DFT results

ScIrAl (space group Pnma) / r2SCAN / shortest Ir–Al bond length 2.49 angstrom / shortest Sc–Ir bond length 2.77 angstrom
CsPuSnTe3 (space group P21/m) / r²SCAN+rVV10 / shortest Sn–Te bond length 2.84 angstrom / shortest Pu–Te bond length 3.12 angstrom / shortest Cs–Te bond length 3.79 angstrom
Pd3In8Ga (space group Pm-3m) / r2SCAN / shortest Pd–In bond length 2.78 angstrom / shortest In–Ga bond length 2.84 angstrom
KTl2PbCl5 (space group Cmc21) / r²SCAN+rVV10 / shortest Pb–Cl bond length 2.83 angstrom / shortest K–Cl bond length 2.94 angstrom / shortest Tl–Cl bond length 3.05 angstrom
CsMgPdF5 (space group Imma) / r2SCAN / shortest Pd–F bond length 1.97 angstrom / shortest Mg–F bond length 1.99 angstrom / shortest Cs–F bond length 2.96 angstrom
La2MnRh4Sb3 (space group P-4m2) / r2SCAN / shortest Rh–Sb bond length 2.58 angstrom / shortest Mn–Rh bond length 2.59 angstrom / shortest La–Sb bond length 3.38 angstrom
K4Sn9 (space group P21/c) / r2SCAN / Sn–Sn nearest-neighbor distance 2.94 angstrom / shortest K–Sn bond length 3.48 angstrom
Ni5Zn2B2 (space group Cmce) / r2SCAN / B–B nearest-neighbor distance 1.85 angstrom / shortest Ni–B bond length 2.07 angstrom / shortest Ni–Zn bond length 2.51 angstrom
Sr2CrPuO6 (space group P-1) / r²SCAN+U / shortest Cr–O bond length 1.99 angstrom / shortest Pu–O bond length 2.11 angstrom / shortest Sr–O bond length 2.54 angstrom
ordered TiBr0.5Cl1.5 (space group Pmn21) / r²SCAN+U+rVV10 / shortest Ti–Cl bond length 2.55 angstrom / shortest Ti–Br bond length 2.69 angstrom
Ir2In2Ga (space group Immm) / r2SCAN / shortest Ir–Ga bond length 2.47 angstrom / shortest Ir–In bond length 2.83 angstrom
K3Ho(PO4)2 (space group P21/m) / r2SCAN / shortest P–O bond length 1.53 angstrom / shortest Ho–O bond length 2.23 angstrom / shortest K–O bond length 2.58 angstrom
Y5Ag4Au (space group P4/mmm) / r2SCAN / shortest Y–Au bond length 3.10 angstrom / shortest Y–Ag bond length 3.13 angstrom
Rb3Ta(O2)4 (space group I-42m) / r2SCAN / O–O nearest-neighbor distance 1.49 angstrom / shortest Ta–O bond length 2.00 angstrom / shortest Rb–O bond length 2.81 angstrom
TiFe14Ge (space group Cmmm) / r2SCAN / Fe–Fe nearest-neighbor distance 2.45 angstrom / shortest Fe–Ge bond length 2.50 angstrom / shortest Ti–Fe bond length 2.50 angstrom
Tl8NpS6 (space group R-3) / r²SCAN+rVV10 / shortest Np–S bond length 2.72 angstrom / shortest Tl–S bond length 2.82 angstrom
CaMnRuP2 (space group I-4m2) / r2SCAN / shortest Mn–P bond length 2.36 angstrom / shortest Ru–P bond length 2.36 angstrom / shortest Ca–P bond length 3.05 angstrom
La3RhPd2InSn2 (space group Amm2) / r2SCAN / shortest Rh–Sn bond length 2.78 angstrom / shortest Rh–In bond length 2.88 angstrom / shortest Pd–Sn bond length 2.93 angstrom / shortest La–Rh bond length 3.01 angstrom / shortest La–Pd bond length 3.13 angstrom
ScMgZrTi (space group P4mm) / r2SCAN / shortest Zr–Ti bond length 2.99 angstrom / Mg–Mg nearest-neighbor distance 3.07 angstrom / Sc–Sc nearest-neighbor distance 3.07 angstrom
TiW4B6 (space group Cmmm) / r2SCAN / B–B nearest-neighbor distance 1.75 angstrom / shortest W–B bond length 2.31 angstrom / shortest Ti–B bond length 2.37 angstrom
WNi6Pt2 (space group P-1) / r2SCAN / Ni–Ni nearest-neighbor distance 2.45 angstrom / shortest W–Ni bond length 2.47 angstrom / shortest Ni–Pt bond length 2.54 angstrom
CaSc3Al8 (space group R3m) / r2SCAN / Al–Al nearest-neighbor distance 2.67 angstrom / shortest Sc–Al bond length 3.09 angstrom / shortest Ca–Al bond length 3.18 angstrom
RbAu3Tl4 (space group P4/mmm) / r2SCAN / Au–Au nearest-neighbor distance 2.75 angstrom / shortest Au–Tl bond length 2.95 angstrom / shortest Rb–Au bond length 3.77 angstrom
Ba2Sr3Al6 (space group P-6m2) / r2SCAN / Al–Al nearest-neighbor distance 2.71 angstrom / shortest Sr–Al bond length 3.42 angstrom / shortest Ba–Al bond length 3.66 angstrom